Formula  Symmetry  Method  Remark  Formation energy from the elements [eV/atom]
Hf2GaB6  P6/mmm  MACE-MPA-0 (machine-learned potential)  -  -0.48
Cd4STe3  C2/m  r²SCAN  -  -0.46
rhombohedral Sr2PtPd3  R-3m, no. 166  SCAN+rVV10  doubtful: it includes the strain energy of another functional's geometry  -0.76
tetragonal Cs2FeGeTe4  I-42m, no. 121  HSE  -  -0.65
tetragonal CsLiZnTe2  I-4m2, no. 119  rSCAN  -  -1.03
tetragonal TiIrRhSn  I-4m2, no. 119  r²SCAN  -  -0.73
hexagonal HfTaNi6  P-6m2, no. 187  HSE  -  -0.38
rhombohedral MgSn2Zn4O7  R3m, no. 160  r²SCAN  -  -1.53
hexagonal AgCuFe2O4  P-6m2, no. 187  SCAN+rVV10  doubtful: it includes the strain energy of another functional's geometry  -0.99
tetragonal Mg2PtSi2  P4/mbm, no. 127  r²SCAN  -  -0.51
cubic LuIrCoIn  F-43m, no. 216  HSE  -  -0.37
MgZn5Se2Te4  P3m1  PET-OMAD-S (machine-learned potential)  -  -0.56
trigonal RbCsZn2As2  P-3m1, no. 164  r²SCAN  -  -0.57
monoclinic Ba2CaNbSe6  C2/m, no. 12  HSE  doubtful: it includes the strain energy of another functional's geometry  -1.49
monoclinic NaLi2Ce3S6  C2/m, no. 12  AM05  doubtful: it includes the strain energy of another functional's geometry  -1.63
orthorhombic Hf2NbCN2  Imm2, no. 44  HSE  doubtful: it includes the strain energy of another functional's geometry  -1.39